DFT results

Formula	Case	Method	Remark	Result
CH3OH on Si-terminated Mo5Si3(110)	-	RPBE//rev-vdW-DF2	the same calculation in rev-vdW-DF2 missed its lab check	adsorption energy E_ads (negative = bound) 0.06 eV; ΔEf (vs. CH4(g), H2O(g), H2(g)) 1.34 eV
CoCp2 adsorbed on a free monolayer of MoS2	molecular adsorption, coverage 0.72 nm⁻²	HSE06-D3//r2SCAN+rVV10	not checked against measurements; the program warned about an electronic state; the gap nearly closes, so it's sensitive to the cell and method	adsorption energy (negative if bound) -0.66 eV
C2H4 adsorbed on α-quartz SiO2(0001) with 9.7 geminal silanols per nm²	coverage 0.70 per nm², intact	HSE06-D3//r2SCAN+rVV10	the same calculation in r2SCAN+rVV10 missed its lab check	adsorption energy (negative if bound) -0.23 eV
Ti(OiPr)4 adsorbed on fluorinated monoclinic HfO2(-111), with 18.3 F per nm²	molecular adsorption, coverage 0.57 nm⁻²	rev-vdW-DF2//r2SCAN+rVV10	not checked against measurements; the surface is metastable, as it has a lower form; a bond of the surface opens	adsorption energy (negative if bound) -2.03 eV
acetylacetone (enol) adsorbed on Si0.5Ge0.5(100)-(2×1), with one Cl on each dimer atom	molecular adsorption, coverage 0.82 nm⁻²	HSE06-D3//r2SCAN+rVV10	not checked against measurements; one random arrangement of the alloy	adsorption energy (negative if bound) -0.41 eV
MoBr3 adsorbed on Mo/Si-terminated tetragonal MoSi2(110)	-	r2SCAN+rVV10//rev-vdW-DF2	the same calculation in rev-vdW-DF2 missed its lab check	adsorption energy E_ads (negative = bound) -4.93 eV; formation energy relative to Mo(s), HBr(g) and H2(g) -4.49 eV
MeOH adsorbed on amorphous Al2O3 with 7.2 OH per nm²	coverage 0.90 per nm², intact	HSE06-D3//r2SCAN+rVV10	not checked against measurements; one small patch, and a learned potential made the glass; the surface is metastable, as it has a lower form	adsorption energy (negative if bound) -1.01 eV
H2 on 1 ML OH-capped 4H-SiC(0001) (one OH atop each top Si)	molecular adsorption, coverage 1.02 nm⁻²	RPBE-D3//r2SCAN+rVV10	not checked against measurements; an idealized termination	adsorption energy (negative if bound) -0.07 eV
O3/Ir(111) (methylcyclopentadienyl precoverage 1.9 nm⁻²)	supercell area of 1.61 nm²	RPBE//rev-vdW-DF2	the same calculation in rev-vdW-DF2 missed its lab check on clean surfaces; includes a transfer of charge that depends on the cell, and is probably overstated; an adsorbed state may be short-lived; only a state on top of the layer, and a chemisorbed one may have been missed; it may split as it lands	adsorption energy E_ads (negative = bound) -0.50 eV
NH2 on the chlorinated rutile TiO2(110) surface carrying 2.6 terminal and 2.6 bridging Cl atoms per nm²	molecular adsorption, coverage 0.87 nm⁻²	RPBE-D3//r2SCAN+rVV10	not checked against measurements; depends on the slab's thickness	adsorption energy (negative if bound) -1.27 eV
B2H6/AlN(10-10) adsorption system with a bare substrate	molecular adsorption, coverage 1.08 nm⁻²	ωB97M-V//r2SCAN+rVV10	not checked against measurements; at best metastable, as a reacted form is lower in r2SCAN+rVV10	adsorption energy (negative if bound) -0.80 eV
MoOCl4 on Ru(0001) precovered with 0.25 ML O in hcp sites, (2×2) cell	molecular adsorption, coverage 0.99 nm⁻²	vdW-DF2	not checked against measurements; at best metastable, as a reacted form is lower in r2SCAN+rVV10	adsorption energy (negative if bound) -2.14 eV
Zr(NEtMe)4 adsorbed on β-Si3N4(0001) with 6.0 NH2 and 6.0 NH per nm²	molecular adsorption, coverage 0.67 nm⁻²	HSE06-D3//r2SCAN+rVV10	not checked against measurements	adsorption energy (negative if bound) -1.02 eV
Al(CH2CHCH2)(CH3)2 on Al/Ir-terminated IrAl(110)	-	r2SCAN+rVV10//rev-vdW-DF2	the same calculation in rev-vdW-DF2 missed its lab check; some starts fell apart, so it may be short-lived	adsorption energy E_ads (negative = bound) -3.23 eV; formation energy relative to Al(s), CH4(g) and H2(g) 1.81 eV
Sn(NMe2)4 adsorbed on TiN(111), with a full layer of O in the places of the next N	coverage 1.08 per nm², intact	vdW-DF2	not checked against measurements; an idealized termination; a bond of the surface opens	adsorption energy (negative if bound) -2.09 eV
CF4 on the bare surface of amorphous InGaZnO4	molecular adsorption, coverage 0.86 nm⁻²	ωB97M-V//r2SCAN+rVV10	not checked against measurements; one small patch, and a learned potential made the glass	adsorption energy (negative if bound) -0.45 eV